First-principles data

PBEsol ΔSCF on r2SCAN+rVV10 geometries run on bare β-Si3N4(10-10), Cl atom (bonded to Hf, and to Si of the surface; one of 2 alike) of intact adsorbed HfCl4, coverage 0.76 per nm² (remark: not checked against measurements; partly dissociated, with a bond stretched by over 18%; at best metastable, as a reacted form is lower) finished: core-level Cl 2p3/2 binding-energy shift (relative to Cl bonded to Hf in gaseous HfCl4) = 0.04 eV
DFT-PBEsol run on α-cristobalite SiO₂(101) with a single-silanol density of 4.9 nm⁻², band of the O-H stretch of hydrogen-bonded OH bonded to Si (one mode per cell) at the reacting site after the step O-HfCl3* + H2S → O-HfCl2(SH)* + HCl (earlier: HfCl4 binds at O-H and loses Cl as HCl), lateral cell size 1.6 nm² (remark: not checked against measurements; the product may have lower forms; rough, from few k-points) finished: infrared intensity (per cell, summed over both in-plane directions) = 1500 km/mol
LAK on r2SCAN geometries run on non-crystalline Ga-Zn oxide of metal composition Ga:Zn = 1:1, O atom (bonded to 2 Ga and 1 Zn at 1.84 to 1.96 Å), defect-free, melt-quenched sample 5 (remark: such values missed their lab check; a learned potential made the glass) finished: quadrupole coupling C_Q of ¹⁷O = 4.03 MHz
rev-vdW-DF2 run on hydroxylated α-Al₂O₃(0001) (15.3 bridging OH/nm²), band of the Al-O stretch of OH bonded to two Al (one mode per cell) at the reacting site after the step O-H* + SiMe3Cl → O-SiMe3* + HCl, lateral cell size 1.4 nm² (remark: the product may have lower forms) finished: mean length of the stretching bonds = 1.815 Å
HSE06-D3(BJ) on r2SCAN+rVV10 geometries run on a bilayer of GaSe-type GaInS2 (S-Ga-In-S from the bottom) on HfSe2 sliding from AbC AbbA to AbC BccB stacking, sites lettered from the bottom, anions in capitals, strained to a common lattice (remark: not checked against measurements) finished: change in the electrostatic potential step (vacuum above minus below) = -27.9 mV, switchable 2D polarization (half the magnitude of the change in the vertical dipole per area) = 0.124 pC/m
PBEsol ΔSCF on r2SCAN+rVV10 geometries run on clean (010) face of orthorhombic NiSi (Pnma, shortest axis b), C atom (bonded to H and 2 C, and to Ni of the surface) of intact adsorbed CoCp2, areal coverage of 0.89 per square nanometer (remark: its lab check passed, but had no case like this; the thin slab distorts; the surface is metastable, as it has a lower form; partly dissociated, with a bond stretched by over 18%; a bond of the surface opens) finished: core-level C 1s binding energy (from the Fermi level, calibrated to one measured line) = 284.24 eV
DFT-HSE06 run on bixbyite In2O3 in Ia-3, Mg on In's site next to N on O's site, charge +2, spin 1, on the In site with 6 O at a mean 2.19 Å, about C1 symmetry, nucleus: N with 1 O at 1.26 Å, 1 Mg at 2.33 Å and 2 In at 2.51 to 2.55 Å, part of the defect and with the most spin finished: net p spin on the atom (in its PAW sphere) = 0.825 electrons
DFT-HSE06 run on gallium monoarsenide (GaAs), gallium on the arsenic site neighboring a carbon-on-arsenic substitution (Ga_As–C_As), charge 0, spin 1/2, about Cs symmetry, nucleus: Ga with 3 Ga at 2.38 to 2.52 Å, part of the defect and with the most spin (remark: probably depends on the cell's size) finished: net spin on the atom (in its Voronoi cell) = 0.243 electrons, net s spin on the atom (in its PAW sphere) = -0.003 electrons, net p spin on the atom (in its PAW sphere) = 0.209 electrons, net d spin on the atom (in its PAW sphere) = 0.010 electrons